First-principles data

WC run on EuSi2 (I4_1/amd) finished: total magnetic moment per atom = 2.3 μB/atom
LDA run on Mn4NiC2As (P-6m2), +1.6% biaxial strain in the (11-20) plane finished: total magnetic moment per atom = 1.0 μB/atom
PBEsol run on CoPt2 (Immm), spins up-up-down-down finished: total magnetic moment per atom = 0.0 μB/atom
PBEsol run on Mn2Mo3Pt2Ni3 (P4/mmm), +2% biaxial strain in the (110) plane, other dimensions held (remark: doubtful: a reported test of magnetic order or of stability may not show what is said of it) finished: total magnetic moment per atom = 0.8 μB/atom
OFR2 run on Mn2GeCl6 (C2/m), spins up-down-up-down finished: total magnetic moment per atom = 0.0 μB/atom
PBEsol run on TiNiCo6 (P4/mmm), P4/mmm order with 33% unlike pairs finished: total magnetic moment per atom = 1.1 μB/atom
PBEsol+U run on Na2NiSnO4 (P2/m), spins up-up-down finished: total magnetic moment per atom = 0.1 μB/atom
r2SCAN+rVV10 run on ZrCrAs (Pnma) finished: total magnetic moment per atom = 0.0 μB/atom